Simulation summary

the spin-polarised Bethe-Salpeter equation (on G0W0's levels from HSE06) predicts that PtVO4 (space group I41md) has a lowest crystal-field (d-d) exciton energy calculated with the BSE of 1.11 eV.